First-principles data

Mo (molybdenum) (Im-3m, No. 229), substitutional La on the Mo site at the maximum of the generalized stacking fault energy (GSFE) curve for 1/2[11-1] slip on the (112) plane / RPBE on r2SCAN geometries (remark: not checked against measurements) / ΔE_seg (site adjacent to the fault plane, nearest position, negative = segregation favored): -1.459 eV
aqueous-phase hydrolysis of the Ga-N linkage by water in the Ga(OH)2(H2O)-NHGa(OH)2(H2O) cluster representing GaN, extra explicit H2O: 3, medium: pure water, reaction: hydrolysis / LC-ωPBE-D3(BJ)/SMD//B3LYP-D4 (remark: this method missed its lab check; includes the metal's uptake of water; the metal may hold too few waters; forms with a further bridge, which can be much lower, were left out) / ΔG(separated reactants → reactant complex) at 25 °C: -10.7 kJ mol⁻¹ / ΔG‡ (Ga–N cleavage, 25 °C, vs. separated reactants): 57.9 kJ mol⁻¹ / G(product complex) − G(separated reactants) at 25 °C: -24.0 kJ mol⁻¹
ZrO2 (zirconia) (Pca21, No. 29), interstitial hydrogen, using elemental reference phases for the atomic chemical potentials / rev-vdW-DF2 with HSE06 band edges (remark: a lower state may be missing; not checked against measurements) / ΔHf (EF = E_VBM + Eg/2): 0.23 eV / preferred defect charge q with the electron chemical potential at mid-gap: 1 e
Ir single atom on freestanding graphene with a one-hexagon pore whose 6 edge atoms are singly passivated by H / RPBE on r2SCAN+rVV10 geometries (remark: the same calculation in r2SCAN+rVV10 missed its lab check) / ΔETS for atom permeation, referenced to the gas-phase atom: -1.13 eV / transition-state energy for passing through the sheet, relative to an adatom on the pristine sheet: -0.48 eV
Ni4 P2 Zr1 (P42/mnm, No. 136), relaxed using the r2SCAN functional / hybrid DFT (HSE06) / vF (Fermi-surface average): 4.06 ×10⁵ m/s
clean GaN(11-20), reaction H2O(g) → OH* + H* (dissociative adsorption; OH goes to the Ga atom and H to the N atom) at two bonded surface atoms (bare Ga and bare N), 1.14 nm² cell / transition-state theory on RPBE//r2SCAN+rVV10 (remark: r2SCAN+rVV10 missed its lab check on barriers) / log10(rate/s⁻¹) per free site from the gas at 1 Torr, 700 °C: 1.8 / log10(rate/s⁻¹) per free site from the gas at 1 Torr, 900 °C: 2.0 / log10(rate/s⁻¹) per free site from the gas at 1 Torr, 1100 °C: 2.1 / log10 of the rate constant in s⁻¹ from the adsorbed state at 700 °C: 8.6 / log10 of the rate constant in s⁻¹ from the adsorbed state at 900 °C: 9.4 / log10 of the rate constant in s⁻¹ from the adsorbed state at 1100 °C: 10.0
gas-phase DEA reaction MoO2Cl(NH2) + e⁻ → MoO2(NH2)⁻ + Cl / CCSD(T)//ωB97X-D3(BJ) (remark: not checked against measurements; some of this molecule's thresholds have a large triples correction) / 0 K thermochemical threshold energy: 2.58 eV
Er-doped polar orthorhombic Hf0.5Zr0.5O2 (Pca2₁) with Er on 6.25% of cation sites and charge-compensating vacancies on 1.56% of O sites, fully relaxed at zero stress, one Hf15Zr15Er2O63 special quasirandom structure, uniform switching path that exchanges the polar and spacer layers / DFT (PBEsol) (remark: not checked against measurements) / activation barrier for ferroelectric switching: 46.6 meV per formula unit / energy of the switched state relative to the initial state, with the dopant sites unchanged: 16.0 meV per formula unit / half the switched polarization along c: 49.3 μC cm⁻²
Si–I bond scission on electron attachment to gas-phase SiI giving Si⁻ and neutral I / CCSD(T)//ωB97X-D3(BJ) (remark: not checked against measurements) / 0 K thermochemical threshold energy: 1.55 eV
E-phase TiNiSi, r2SCAN cell and atomic positions, with c > a > b / hybrid DFT (HSE06) / (ρ₀λ)_a, constant mean free path: 188 ×10⁻¹⁶ Ω m² / resistivity–mean free path product for transport along b, constant-λ approximation: 93.6 ×10⁻¹⁶ Ω m² / (ρ₀λ)_c, constant mean free path: 203 ×10⁻¹⁶ Ω m² / ρ×λ figure of merit (constant mean free path, from the isotropic average of the conductivity tensor): 143 ×10⁻¹⁶ Ω m²
monoclinic hafnium oxide (P21/c, No. 14), interstitial hydrogen adjacent to nitrogen replacing oxygen, charge +2, at a 3-fold site of O, C1 symmetry, local vibrational mode: the 3rd highest of 3, mainly a stretch of O-N / DFT (r2SCAN) / KE(defect N)/KE(mode): 0.49 / fractional contribution to the kinetic energy of the mode from one oxygen atom located 1.49 Å from the defect nitrogen: 0.37 / KE(defect H)/KE(mode): 0.11
the gas-phase reaction Co(Me-amd)2 → CoH(Me-amd) + CH3NC(CH3)NCH2, Me-amd: N,N'-dimethylacetamidinate / ωB97M-V (remark: a ground state's spin is unsure; a bond opens before this saddle, over an unknown barrier) / TS imaginary mode frequency (absolute value): 125 1/cm / breaking C-H bond distance at the TS: 2.179 angstrom / breaking Co-N bond distance at the TS: 3.173 angstrom / Co-H bond length in the transition state (forming bond): 1.621 angstrom
single molybdenum adatom on a bare MgO(100) surface / DFT (PBEsol) (remark: the same calculation in r2SCAN+rVV10 missed its lab check on metal adatoms) / adatom binding energy relative to the free atom (negative = bound): -0.592 eV
gas-phase dissociative electron attachment e⁻ + allyl → CH2CHCH + H⁻, parent molecule: allyl radical / r2SCAN-D4//ωB97X-D3(BJ) (remark: not checked against measurements) / 0 K thermochemical threshold energy: 3.80 eV
amorphous InGaZnO4 of low density (4.75 g/cm³), O atom (bonded to 1 In and 3 Zn; 3.64 Å from the defect) at interstitial H (charge -1; as a hydroxyl; nearest metals Ga at 2.4 Å, Zn at 2.6 Å, In at 2.8 Å, Zn at 3.3 Å and Zn at 3.4 Å) / HSE06 on r2SCAN geometries (remark: such values missed their lab check; a learned potential made the glass; metals trap two of the electrons, and in HSE06 such forms are almost never as stable as charge +1; includes a lasting rearrangement of the glass; the sign means little, as η is near 1) / ¹⁷O quadrupolar coupling constant C_Q: -2.86 MHz
TiN (titanium nitride) (Fm-3m, No. 225), migration of the gold interstitial / optB86b-vdW on r2SCAN geometries (remark: not checked against measurements) / migration energy for three-dimensional diffusion: 1.61 eV / solution energy at the highest saddle point, relative to bulk Au: 13.55 eV / ΔE (true interstitial − most stable form, on a host atom's site): 1.37 eV / activation energy for migration as a true interstitial, with no stop on a host atom's site: 0.24 eV